compound  space group  system  functional  remark  result
ZnGa$_2$TiN$_4$  I-42m, No. 121  -  DFT-HSE06  -  calculated band gap 3.97 eV
Mg2RuIrO6  R3  -  DFT-r2SCAN  -  net magnetization 0.00 μB/atom
KFe$_2$Te$_2$  Cmmm, No. 65  -  DFT-r2SCAN  the magnetic order is undecided  net magnetization 0.00 μB/atom
Mg$_2$MnTi$_3$O$_8$  R-3m, No. 166  -  DFT-r2SCAN  -  bulk modulus 170 GPa
HgBe3I8  Cc  -  DFT-r2SCAN  -  net magnetization 0.00 μB/atom
CsNbMoTe$_4$  Pbcm, No. 57  temperature: 600, bands: hse06, carriers: holes, doping: 19  strained cells' levels (r2SCAN, without spin-orbit coupling)  -  valence-band deformation potential 1.0 eV
AuSbTe  C2/c, No. 15  -  r2SCAN+rVV10  -  rigidity modulus 25 GPa; Young's modulus 62 GPa
TiV$_6$O$_8$F$_6$  C2/m, No. 12  -  DFT-r2SCAN  -  rigidity modulus 38 GPa; Young's modulus 104 GPa
LaSmGd$_2$Cu$_2$TiO$_{10}$  P2$_1$, No. 4  -  r2SCAN+U  -  rigidity modulus 67 GPa; Young's modulus 174 GPa
Cs$_2$NaZrTeI$_5$  I4, No. 79  -  r2SCAN+rVV10  -  bulk modulus 17 GPa
ZnZr$_2$WO$_8$  I-42m, No. 121  (105) slab  DFT-PBEsol  -  surface energy per unit area 0.90 J m⁻²
MoReSi2  P-6m2  (20-21) surface  DFT-r2SCAN  -  surface energy per unit area 2.34 J m⁻²
MgAlRhO$_4$  Imma, No. 74  temperature: 300, grain: 20  Boltzmann equation in r2SCAN  -  average lattice thermal conductivity at 300 K from the Boltzmann transport equation with r2SCAN 55.12 W m-1 K-1; lattice contribution to the thermal conductivity along the least conducting axis at 300 K, calculated by solving the BTE with the r²SCAN functional 44.07 W m-1 K-1; highest-to-lowest directional ratio of lattice thermal conductivity κ$_l$ at 300 K obtained by solving the BTE with r2SCAN force constants 1.58; average phonon broadening relative to mode frequency at 300 K from the BTE with the r2SCAN functional 0.43 %; off-diagonal fraction κ$_{OD}$/κ$_L$ at 300 K (BTE, r2SCAN) 0.66 %; r²SCAN κ$_l$,avg at T = 300 K and grain size d = 20 nm 11.4 W m-1 K-1
hexagonal Mn3Ge  P63/mmc  -  DFT-r2SCAN  -  heat of formation -0.12 eV per atom
Re5RuB12  P-62m  -  DFT-r2SCAN  -  TD-DFT reflectivity R at λ = 58.4 nm 46.7 %; TD-DFT reflectivity R at λ = 30.4 nm 1.03 %; TD-DFT optical penetration depth δ$_p$ at λ = 58.4 nm 5.4 nm; TD-DFT optical penetration depth δ$_p$ at λ = 30.4 nm 37.8 nm
Ba$_2$Pb$_3$O$_8$  C2/m, No. 12  temperature: 300  derived from AMSET without the carriers' screening of phonons (r2SCAN's bands fitted to HSE06's, with spin-orbit coupling), and from the phonons' Boltzmann equation (r2SCAN)  -  maximum n-type thermoelectric figure of merit at 900 K (κ$_L$ scaled from 300 K) 0.12